DFT results

formula & system & method & remark & Ru 3d5/2 core-level binding energy (CLBE, Fermi-level reference, aligned to one measured peak) [eV] & E$_{B}$(Ru 3d5/2) − E$_{B}$(substrate Ru 3d5/2) [eV] \\
\hline
Ru(0001) surface with a 1/4 ML p(2×2) oxygen adlayer in hcp hollow sites & surface Ru atom (bonded to 9 Ru, and to 2 C of the adsorbate; 1.1 Å below the adsorbate-free surface's top heavy atom; one of 2 alike) beside the adsorbed product of the step RuCp2 → Ru(C5H5)* + C5H5*, surface coverage 0.99 nm⁻² & PBEsol ΔSCF on r²SCAN+rVV10 geometries & its lab check passed, but had no case like this; the product may have lower forms & 279.82 & -0.17 \\